| compound | case | functional | remark | result |
|---|---|---|---|---|
| organosilicate glass (SiCOH) with one methyl group to each Si (modelled as Si22C22O33H66) | reaction Si-CH3 + H2S → Si-SH + CH4 of one molecule with one Si-CH3 bond, at one 1.85 Å bond picked as typical, with the attacked Si bonded to 3 O and 1 C, and the leaving C to 3 H and 1 Si at angles of 110°, 111° and 112° to the bond, in the product | r2SCAN+rVV10 | the glass is a bond-switching model | Si–S distance (attacked atom to the molecule's S) 2.13 Å |
| aqueous oxidation of the Si-B bond of SiH2(OH)-BH3⁻ (a cluster model of boron-doped silicon) by ClO⁻ | 3 further explicit waters, etchant at 1 mol/L, one-step oxidation | B3LYP-D4/C-PCM | this method missed its lab check; continuum solvation is poor at so high a charge; only the oxidant's O transfer was searched, and its Cl transfer may be much faster | ΔG(lower → upper point) at T = 25 °C using the barrier-determining pair from ωB97M-V 76.6 kJ/mol |
| baddeleyite (zirconium(IV) oxide) | pair made of lanthanum at the zirconium position and silicon at the zirconium position, charge 0, spin 1/2, about C1 symmetry, nucleus: Zr with 7 O at 2.03 to 2.24 Å, 2.22 Å from the atom with the most spin | PBEsol on HSE06 geometries | a lower, rearranged state exists; the isotropic part lacks core polarization | anisotropic component (A∥ − A_iso)/2 of the ⁹¹Zr hyperfine tensor 0.36 MHz |
| non-crystalline In–Ga–Zn oxide with [In]:[Ga]:[Zn] = 2:1:2 | O atom (bonded to 1 In, 1 Ga and 1 Zn; 2.83 Å from the defect) at an O vacancy holding one H (charge +1; as H on metal; the missing O was bonded to 1 In, 1 Ga and 1 Zn; nearest metals Ga at 1.9 Å, Zn at 2.2 Å, Zn at 2.7 Å, In at 3.0 Å and Ga at 3.7 Å) | r2SCAN meta-GGA | such values missed their lab check; a learned potential made the glass | NQCC C_Q for ¹⁷O 5.54 MHz; electric-field-gradient (EFG) asymmetry η 0.51 |